Simulation summary

HSE06 hybrid DFT run on rhombohedral C1 Cr1 N1 Ti1 (R3m), at 7.5 GPa finished: theoretical energy gap = 0.00 eV
DFT-LDA run on Cd4HgS4Te (Imm2), -2% biaxial strain in the (001) plane finished: strain energy = 3.334 meV per atom, half-trace of the in-plane stress tensor (compression negative) = -1.020 GPa
HSE06 hybrid DFT run on rhombohedral Cd3 Mg2 S1 Te4 (R3m) finished: volume = 32.5 Å³ per atom
r2SCAN meta-GGA run on orthorhombic Ge1 Si6 Sn1 (Pmm2), at 2 GPa (remark: without LO-TO splitting) finished: ω_max(Γ) = 497 cm⁻¹
PBEsol+D3(BJ) run on rhombohedral Cl1 H6 I1 O2 (R3m) finished: mean high-frequency relative permittivity = 2.938, long-wavelength refractive index n∞ averaged over polarisation directions = 1.714, birefringence n∥ − n⊥ relative to the optic axis = -0.118
DFT (PBEsol) run on Mg2CdSc6In3 (C2/m) finished: minimum optical phonon frequency ω_min at the Γ point (imaginary modes negative) = 56.76 cm⁻¹
PET-MAD-S 1.6+D3(BJ) (machine-learned potential) run on AgAuBr2Cl2 (P-1) (remark: without LO-TO splitting) finished: ω_max(Γ) = 330 cm⁻¹
SCAN+rVV10 run on orthorhombic As1 Cd1 P1 Pb1 (I212121) finished: E_form = 0.04 eV per atom